DFT results

LDA predicts that orthorhombic YInSc4N6 (yttrium indium scandium nitride) (space group Cmmm, #65) has a ΔE_mix vs. I4/mmm YSc2N3 and I4/mmm InSc2N3 of 8.418 meV/atom.